Simulation summary

La2Y2In2O (I4/mmm) | SevenNet-l3i5 (machine-learned potential) | elastic stiffness c44: 10.15 GPa | Poisson's ratio (Voigt–Reuss–Hill average): 0.374 | isotropic aggregate VP: 3.789 km s⁻¹ | transverse acoustic velocity vT in polycrystalline form: 1.701 km s⁻¹ | elastic-constant Debye temperature TD: 189.4 K
RhGe2 (Fm-3m) | PBEsol | elastic stiffness c44: 21.66 GPa | Poisson's ratio (Voigt–Reuss–Hill average): 0.434 | isotropic aggregate VP: 4.536 km s⁻¹ | transverse acoustic velocity vT in polycrystalline form: 1.549 km s⁻¹ | elastic-constant Debye temperature TD: 204.8 K
Ru5Co3PtNi (P4mm) | MACE-MPA-0 (machine-learned potential) | elastic stiffness c44: 171.3 GPa | Poisson's ratio (Voigt–Reuss–Hill average): 0.290 | isotropic aggregate VP: 6.060 km s⁻¹ | transverse acoustic velocity vT in polycrystalline form: 3.296 km s⁻¹ | elastic-constant Debye temperature TD: 466.6 K
Hf3Co4Al (R-3m) | PET-OMat-S (machine-learned potential) | elastic stiffness c44: 76.71 GPa | Poisson's ratio (Voigt–Reuss–Hill average): 0.286 | isotropic aggregate VP: 4.779 km s⁻¹ | transverse acoustic velocity vT in polycrystalline form: 2.616 km s⁻¹ | elastic-constant Debye temperature TD: 353.8 K
MnCo2Ni (I-4m2) | SevenNet-l3i5 (machine-learned potential) | elastic stiffness c44: 160.6 GPa | Poisson's ratio (Voigt–Reuss–Hill average): 0.308 | isotropic aggregate VP: 5.857 km s⁻¹ | transverse acoustic velocity vT in polycrystalline form: 3.083 km s⁻¹ | elastic-constant Debye temperature TD: 461.6 K
Na2GeMoN4 (I-4) | PET-OMat-S (machine-learned potential) | elastic stiffness c44: 58.59 GPa | Poisson's ratio (Voigt–Reuss–Hill average): 0.266 | isotropic aggregate VP: 5.933 km s⁻¹ | transverse acoustic velocity vT in polycrystalline form: 3.350 km s⁻¹ | elastic-constant Debye temperature TD: 455.1 K
WPd2Cu (Fmmm) | MACE-MPA-0 (machine-learned potential) | elastic stiffness c44: 116.3 GPa | maximum phonon frequency at Γ (simulation cell): 223.7 cm⁻¹ | Poisson's ratio (Voigt–Reuss–Hill average): 0.319 | isotropic aggregate VP: 4.938 km s⁻¹ | transverse acoustic velocity vT in polycrystalline form: 2.548 km s⁻¹ | elastic-constant Debye temperature TD: 349.7 K
Au2TiF6 (P-31m) | PET-MAD-S 1.6+D3(BJ) (machine-learned potential) (remark: doubtful: the cell is unstable against strain in DFT) | elastic stiffness c44: 8.14 GPa | Poisson's ratio (Voigt–Reuss–Hill average): 0.438 | isotropic aggregate VP: 3.605 km s⁻¹ | transverse acoustic velocity vT in polycrystalline form: 1.201 km s⁻¹ | elastic-constant Debye temperature TD: 171.4 K
Sc4WMn5 (P4/mmm) | PET-OMat-S (machine-learned potential) | elastic stiffness c44: 63.39 GPa | Poisson's ratio (Voigt–Reuss–Hill average): 0.228 | isotropic aggregate VP: 4.550 km s⁻¹ | transverse acoustic velocity vT in polycrystalline form: 2.701 km s⁻¹ | elastic-constant Debye temperature TD: 358.0 K
Ag8Cu (P-3m1) | GFN1-xTB (tight binding) | elastic stiffness c44: 21.99 GPa | Poisson's ratio (Voigt–Reuss–Hill average): 0.404 | isotropic aggregate VP: 3.879 km s⁻¹ | transverse acoustic velocity vT in polycrystalline form: 1.558 km s⁻¹ | elastic-constant Debye temperature TD: 198.9 K
Ta5Nb4 (I4/mmm) | PET-OMat-S (machine-learned potential) | elastic stiffness c44: 13.68 GPa | Poisson's ratio (Voigt–Reuss–Hill average): 0.445 | isotropic aggregate VP: 3.986 km s⁻¹ | transverse acoustic velocity vT in polycrystalline form: 1.252 km s⁻¹ | elastic-constant Debye temperature TD: 161.2 K
GeSc2Te4 (I-4) | PET-MAD-S 1.6 (machine-learned potential) | elastic stiffness c44: 6.31 GPa | Poisson's ratio (Voigt–Reuss–Hill average): 0.381 | isotropic aggregate VP: 2.484 km s⁻¹ | transverse acoustic velocity vT in polycrystalline form: 1.091 km s⁻¹ | elastic-constant Debye temperature TD: 109.5 K